Calculated properties

At the transition-state theory on optB88-vdW//r²SCAN+rVV10 level, MoF6 adsorbed on a full inhibitor layer of bis(dimethylamino)dimethylsilane (bound by SiMe2(NMe2)2 → SiC4H12N* + C2H6N*; 1.3 per nm²) on clean W(110) (1.48 nm² cell, gas at 10 Pa) (remark: not checked against measurements; with estimated vibrations) shows a log10 of the equilibrium fractional coverage by the intact molecule, ignoring reactions (400 °C) of 0.0. At the RPBE//r²SCAN+rVV10 level, the reaction In(hfac)* + F* + Hhfac(g) → In(hfac)2* + HF(g) at a top In atom (originally bonded to 3 O and 3 F) on fluorinated bixbyite In2O3(111), with 3.4 F per nm² (1.78 nm² cell) (remark: not checked against measurements; a state may be metastable) shows a reaction energy of the ligand's uptake of 1.99 eV. At the RPBE on rescaled rev-vdW-DF2 geometries level, subsurface F migration toward the (110) surface of Mo (1.8 F atoms/nm², from its most stable site 2.15 to 4.3 Å deep to that on the surface) (remark: not checked against measurements) shows an overall barrier (without zero-point energy) of 0.84 eV. According to LC-ωPBE-D3(BJ)/SMD//B3LYP-D4, silicon–fluorine bond scission in Si(OH)2F-F on reaction with OH⁻ under aqueous conditions (3 further explicit waters, etchant at 1 mol/L, associative path) (remark: this method missed its lab check) has a Gibbs energy barrier at 25 °C (largest rise from the reactants or any minimum reached first) of 55.5 kJ/mol and a log10 of the Eyring rate per bond in s⁻¹ (25 °C, 1 mol/L of etchant) of 3.1. At the r²SCAN+rVV10//rev-vdW-DF2 level, Mo/N-terminated β-Mo2N(001) with adsorbed Mo(NH2)(CO) (remark: the same calculation in rev-vdW-DF2 missed its lab check) shows a formation energy (against Mo(s), CH4(g), H2O(g), NH3(g) and H2(g)) of 0.98 eV. According to optB88-vdW//rev-vdW-DF2, the reaction Al(C2H5)3F* → Al(C2H5)2F* + C2H5* on Al-terminated Al3Ti(110) (remark: this method puts whole depositions too far uphill) has a reaction energy (each species adsorbed separately) of -0.11 eV. According to B2GP-PLYP-D3(BJ)//ωB97X-D3(BJ), gaseous BH3(PH3) (name: trihydrido(phosphine)boron) (remark: not checked against measurements; the ion is at best metastable) has an anion vertical detachment energy (the anion is in loosely held pieces) of 2.53 eV. According to HSE06 (relaxed in HSE06), self-trapped holes (a peroxide at charge +2) in amorphous In-Ga-Zn oxide (In:Ga:Zn = 2:1:3) (on atoms within a few Å of an O site at the top of the valence band, originally bonded to Zn at 1.89 Å, Zn at 1.92 Å, Zn at 1.96 Å, In at 2.11 Å, Fermi level at the conduction band minimum, against the perfect film) (remark: a learned potential made the glass; not checked against measurements, and a related check on crystals missed; one site in one model) has a formation energy (charge +2) of 2.52 eV and a formation energy (charge +1) of 1.78 eV. At the ωB97X-D3(BJ) level, the reactant complex of the gas-phase ligand exchange Al(CH3CH(CH3)O)(CH3)2 + SiH2Cl2 → Al(CH3)2Cl + SiH2ClOCH(CH3)2 (singlet) shows a Al-O distance (bond that the reaction breaks) of 1.89 Å, a Al-O Mayer bond order (bond that the reaction breaks) of 0.52, a Si-Cl distance (bond that the reaction breaks) of 2.05 Å, a Si-Cl Mayer bond order (bond that the reaction breaks) of 1.17, a Al-Cl distance (bond that the reaction forms) of 3.70 Å and a Al-Cl Mayer bond order (bond that the reaction forms) of 0.02. At the optB88-vdW//r²SCAN+rVV10 level, the reaction OH* + Hthd → thd* + H2O (Hthd = 2,2,6,6-tetramethyl-3,5-heptanedione (enol)) on methyl-terminated amorphous SiO2 with residual OH (2.8 Si-CH3 and 1.4 OH per nm²), a model of SiOCH (1.45 nm² cell) (remark: r2SCAN+rVV10 missed its lab check on barriers; a higher saddle may lie on the way; one patch of a glass that a learned potential made; the slab may have a lower form) shows an activation barrier (from the adsorbed state) of 1.96 eV and a transition-state energy (relative to the separated reactants) of 0.61 eV. According to r²SCAN+rVV10//rev-vdW-DF2, Ta(HBr)(NH)Br4_ad on N-term. ε-TaN(10-11) (remark: the same calculation in rev-vdW-DF2 missed its lab check; some starts fell apart, so it may be short-lived) has a formation energy (against Ta(s), HBr(g), NH3(g) and H2(g)) of -7.28 eV. At the TASK on r²SCAN+rVV10 geometries level, a shorted capacitor of wurtzite AlN (0001) between MoO2-ended SrMoO3(001) electrodes (8 cation planes thick, cubic perovskite SrMoO3 strained to fit the film, single domain) (remark: not checked against measurements; an electrode reconstructed; an interface reacted; sensitive to spin) shows an out-of-plane electric field in the film (negative if it opposes the polarization) of -8.5 MV/cm. According to harmonic transition-state theory on RPBE//rev-vdW-DF2, dissociation of cyclo[CH(SiH2)CHCHCHCH]* into cyclo[CH(SiH)CHCHCHCH]* and H* on the Ru/Si-terminated (110) slab of CsCl-type RuSi has a log10 of the forward rate constant in s⁻¹ (200 °C) of 8.5, a log10 of the forward rate constant in s⁻¹ (300 °C) of 9.4, a log10 of the forward rate constant in s⁻¹ (400 °C) of 10.0 and a log10 of the backward rate constant in s⁻¹ (300 °C, per site at unit coverages) of 10.3. According to HSE06 on r²SCAN geometries, 4H-SiC (P63mc) with N on 2.08% of the Si sites (1.0×10²¹ cm⁻³) (periodic array of neutral dopants, site beside 4 C (hexagonal), at the undoped r2SCAN lattice, site symmetry 3m, no spin-orbit coupling) (remark: not checked against measurements; another form is close in energy, and other methods may prefer it) has a share of the conduction band edge on N of 1.4 % and a spin splitting of the conduction band edge (minority minus majority) of 0.015 eV. According to GGA-PBEsol, Y-doped wurtzite Al0.75Sc0.25N with Y on 16.7% of cation sites ((0001) film at +2% biaxial strain, one quasi-random Al28Sc12Y8N48 cell, single domain) (remark: not checked against measurements) has an elastic constant C11 of 243 GPa, an elastic constant C12 of 135 GPa, an elastic constant C13 of 124 GPa, an elastic constant C33 of 144 GPa and an elastic constant C44 of 101 GPa. At the B3LYP-D4/C-PCM level, the intermediate in the aqueous cleavage of the Si-Cl bond of SiCl(OH)2-Cl by acid hydrolysis with H3O⁺ (3 further explicit waters, etchant at 1 mol/L, associative path; at this point: adduct) shows a Si-Cl distance (bond to the leaving group) of 2.101 Å.